DFT results

DFT (r2SCAN) run on TaCs3O4 (space group I-42m, tetragonal) finished: magnetic moment per atom = 0.00 μB/atom
DFT (r2SCAN) run on KHf2O3F3 (space group P-6) finished: cell volume per atom = 11.3 Å³/atom
r2SCAN+rVV10 run on Mn5SbTe8 (space group R-3m, rhombohedral) finished: magnetic moment per atom = 0.00 μB/atom
DFT (r2SCAN) run on BeNi3Sc (space group Pm-3m, cubic) finished: calculated density = 6.25 g cm⁻³, E_coh per atom = 4.54 eV/atom, DOS at EF = 0.97 per eV per atom
DFT (r2SCAN) run on BaRhTeF (space group P4/nmm) finished: calculated density = 7.00 g cm⁻³, energy relative to competing phases = 120 meV per atom, E_coh per atom = 4.73 eV/atom, DOS at EF = 0.57 per eV per atom
DFT (r2SCAN) run on BiLu4O4I (space group Cmmm, orthorhombic) finished: magnetic moment per atom = 0.00 μB/atom
r2SCAN+rVV10 run on K4RbCl5 (space group P4/m, tetragonal) finished: formation enthalpy = -2.26 eV/atom
r2SCAN+rVV10 run on CsC2N3 (space group Imm2) finished: calculated density = 2.44 g cm⁻³, energy relative to competing phases = 165 meV per atom, E_coh per atom = 5.21 eV/atom
r2SCAN+U run on Cs2Cr2OF5 (space group Fmm2) finished: magnetic moment per atom = 0.00 μB/atom
DFT-PBE run on SnBaPo2 (space group R-3m, rhombohedral) finished: cell volume per atom = 41.2 Å³/atom
hybrid DFT (HSE06) run on LuCu3S3 (space group R-3) finished: computed band gap = 2.46 eV; vs experiment: LuCu3S3 (trigonal, P-3): band gap 1.5 eV (thermal gap from conductivity)
hybrid DFT (HSE06) run on Rb4BeP2 (space group R-3m) finished: computed band gap = 1.60 eV
DFT (r2SCAN) run on CdCu2Ba2S4 (space group P-4m2, tetragonal) finished: formation enthalpy = -1.30 eV/atom
DFT (r2SCAN) run on NiPdGe2 (space group Pmc21) finished: bulk modulus B = 143 GPa
DFT (r2SCAN) run on GdRh5H3 (space group P31m) finished: magnetic moment per atom = 0.77 μB/atom
an optimally tuned hybrid (PBE-based) run on BeK4P2 (space group R-3m, rhombohedral) finished: computed Eg^dir − Eg (optimally tuned hybrid) = 0.04 eV, tuned SR EXX fraction = 28.9 %, spread Ω of the Wannier function used in the optimal tuning = 3.03 Å²
DFT-PBE run on Pt2KB2 (space group I4/mmm, tetragonal) finished: calculated density = 7.66 g cm⁻³, energy relative to competing phases = 147 meV per atom, E_coh per atom = 4.95 eV/atom, DOS at EF = 0.39 per eV per atom
DFT (r2SCAN) run on TiFe6Ga6 (space group C2/m) finished: formation enthalpy = -0.19 eV/atom
hybrid DFT (HSE06) run on shcherbinaite (vanadium pentoxide) finished: computed band gap = 3.26 eV; vs experiment: band gap 2.2 eV (indirect)
DFT-PBE run on YGe (space group Pnma, orthorhombic) finished: calculated density = 5.86 g cm⁻³, energy relative to competing phases = -37 meV per atom, E_coh per atom = 4.86 eV/atom, DOS at EF = 0.46 per eV per atom
DFT (r2SCAN) run on lithium thioantimonate (space group Pmn21, orthorhombic) finished: modulus of rigidity (G) = 13.8 GPa, Young modulus = 36 GPa
DFT (r2SCAN) run on Co2MnHf (space group Fm-3m, cubic) finished: maximum local magnetic moment = 3.49 μ_B, μ_0M_s = 1.09 T, Fermi-level spin polarization magnitude = 64 %, magnetic energy difference ΔE = E_other − EFM (lowest-energy other order) = 148.7 meV per magnetic atom
G₀W₀@HSE06 run on ThICl3 (space group I212121, orthorhombic), start: HSE06 finished: minimum direct energy gap Eg from HSE06-based G₀W₀ = 5.63 eV, minimum direct gap minus fundamental gap (G0W0 on HSE06) = 0.22 eV
DFT-PBE run on Cs2PtHg (space group P-3m1) finished: calculated density = 6.43 g cm⁻³, E_coh per atom = 1.99 eV/atom, DOS at EF = 0.32 per eV per atom